La2Cu2O5 (Pbam) by r²SCAN+U → lowest optical phonon frequency at Γ 57 1/cm
NbAl₂LiN₄ (P2/m) by r2SCAN → lowest optical phonon frequency at Γ -132 1/cm, maximum phonon frequency ω_max at the Gamma point (no NAC) 778 1/cm